Computed values

When HfNi4P2 (space group P4_2/mnm) is calculated with DFT (r2SCAN), the density of states within about 0.4 eV of the Fermi level is 0.650 states/eV per atom.
When a neutral chromium vacancy defect in CrCoAl5 (space group P4/mmm) (28 atoms per supercell) is calculated with DFT-PBEsol, the density of states within about 0.4 eV of the Fermi level is 0.445 states/eV per atom, the spin polarisation near the Fermi level is 7.12 %, the net spin moment of the cell is 6.491 μB and the largest spin moment on one atom is 2.337 μB.
When a neutral Pd vacancy (next to 9 Pd and 3 Zn) in Pd5Zn (space group P-62m) (36-atom cell) is calculated with hybrid DFT (HSE06), the density of states within about 0.4 eV of the Fermi level is 0.817 states/eV per atom.
When Ta3Nb2CrC6 (space group P3m1) is calculated with r2SCAN+rVV10, the density of states within about 0.4 eV of the Fermi level is 0.308 states/eV per atom, the spin polarisation near the Fermi level is -2.32 % and the largest spin moment on one atom is 2.262 μB.
When the neutral zinc self-interstitial in Ca2Pt4ZnSn3 (space group P-4m2) (30 atoms per supercell) is calculated with DFT-PBEsol, the density of states within about 0.4 eV of the Fermi level is 0.463 states/eV per atom.
We ran HSE03 on Cl substituting for S (next to 3 Al and 1 Zn) in ZnAl5S8 (space group F-43m) (1 in 32) (remark: doubtful) and found that its density of states within about 0.4 eV of the Fermi level is 0.146 states/eV per atom.
We ran DFT (r2SCAN) on V6CrRu (space group P4/mmm) and found that its density of states within about 0.4 eV of the Fermi level is 1.062 states/eV per atom.
When a neutral silicon-on-carbon antisite in Nb4AuSiC2 (space group P-6m2) (32 atoms per supercell) is calculated with DFT (r2SCAN), the density of states within about 0.4 eV of the Fermi level is 0.494 states/eV per atom.
We ran HISS on Sn substituting for Sb in Sc2AsSb (space group P63/mmc) (1 in 8) and found that its density of states within about 0.4 eV of the Fermi level is 0.154 states/eV per atom.
When a substitutional magnesium impurity at the manganese site (next to 4 Ge and 4 Mn) in Hg2CuTi-type Mn2CoGe (doped with 12.5% magnesium) is calculated with MS-PBEl, the density of states within about 0.4 eV of the Fermi level is 0.786 states/eV per atom, the spin polarisation near the Fermi level is -27.04 %, the net spin moment of the cell is 25.15 μB and the largest spin moment on one atom is 3.027 μB.
We ran DFT-PBEsol on a neutral cobalt vacancy defect in CoFe (space group P-6m2) (36 atoms per supercell) (remark: doubtful: it relaxed to a cell whose proportions differ from the given one's by over 8%) and found that its density of states within about 0.4 eV of the Fermi level is 1.554 states/eV per atom, its spin polarisation near the Fermi level is 9.21 %, its net spin moment of the cell is 5.061 μB and its largest spin moment on one atom is 1.561 μB.
When As substituting for Fe in FeSn2 (space group Fmmm) (1 in 12) is calculated with r2SCAN+rVV10, the density of states within about 0.4 eV of the Fermi level is 0.486 states/eV per atom, the spin polarisation near the Fermi level is -0.07 %, the net spin moment of the cell is 2.524 μB and the largest spin moment on one atom is 2.716 μB.
We ran hybrid DFT (HSE06) on a substitutional cobalt impurity at the palladium site in a sheet of FePd2O6 (1 of 8 replaced) and found that its density of states within about 0.4 eV of the Fermi level is 0.000 states/eV per atom, its net spin moment of the cell is 9 μB and its largest spin moment on one atom is 2.924 μB.
We ran rev-vdW-DF2 on F substituting for N in Hf3Zr6N (space group Cmc21) (1 in 4) and found that its density of states within about 0.4 eV of the Fermi level is 0.850 states/eV per atom.
When Ag2Cu3 (space group Fmmm) is calculated with WC, the density of states within about 0.4 eV of the Fermi level is 0.271 states/eV per atom.
We ran EV93 on La2Ir4NiGe3 (space group P-4m2) and found that its density of states within about 0.4 eV of the Fermi level is 0.659 states/eV per atom.